compound	symmetry	system	theory	result
β-molybdenum digermanide	I4/mmm	Ta-on-Ge substitution, 1 in 18	r²SCAN+SOC	average DOS within approximately ±0.4 eV of the Fermi level 0.252 states/eV per atom
TiWSi	Pnma	Nb-on-Ti substitution, 1 in 8	r²SCAN+SOC	average DOS within approximately ±0.4 eV of the Fermi level 0.451 states/eV per atom
Pd2CoCuO4	P2/m	-	SOGGA11	average DOS within approximately ±0.4 eV of the Fermi level 0.618 states/eV per atom; spin polarisation of the electronic states near the Fermi level -15.20 %; maximum spin magnetic moment on a single atom 0.539 μ_B
Mg3Ir2CuIn3	P-62m	Li-on-Mg substitution, 1 in 9	AM05	average DOS within approximately ±0.4 eV of the Fermi level 0.399 states/eV per atom
dinickel boride	I4/mcm	Sc-on-Ni substitution, 1 in 16	HSE03	average DOS within approximately ±0.4 eV of the Fermi level 0.365 states/eV per atom
Ca6Pd5Ag	Cmmm	neutral Pd vacancy defect (site 3 of 3), 36-atom cell	HSE	average DOS within approximately ±0.4 eV of the Fermi level 0.299 states/eV per atom
TaMo	P4mm	neutral Ta vacancy (next to 8 Mo), 24-atom cell	GGA-PBEsol	average DOS within approximately ±0.4 eV of the Fermi level 0.830 states/eV per atom
Nb4GeSe8	P-1	-	r²SCAN	average DOS within approximately ±0.4 eV of the Fermi level 0.491 states/eV per atom